Simulation summary

At the r²SCAN level, CoFe5Li6O12 in C2/m, no. 12 shows a net spin moment of 0.21 μ_B/atom.